First-principles data

Task: estimate the DFT (PBEsol) result for Co5Cu in No. 187 (biaxial ε∥ = +3%, (0001) plane).
Answer: net magnetic moment μ 1.35 Bohr magnetons per atom